First-principles data

At the r2SCAN level, the recoil ejection of SiF from the surface of reconstructed a-Si<sub>3</sub>N<sub>4</sub> surface with NH<sub>2</sub> and NH groups, further modified with 0.9 HF per nm² (1.16 nm² cell, 0 K, initial velocity along the outward normal given to the whole SiF unit, which is anchored by 3 Si-N bonds and whose Si sits 2.60 Å below the top atom) (remark: a learned potential made the glass) shows a mean length of its Si-N bonds to the surface (before the kick) of 1.73 Å, a Si-F bond length within the group (before the kick) of 1.61 Å, a total Bader charge of the group (before the kick) of 2.25 e, a Bader charge of the kicked Si (before the kick) of 3.11 e and a mean Bader charge of the N bonded to it (before the kick) of -2.07 e.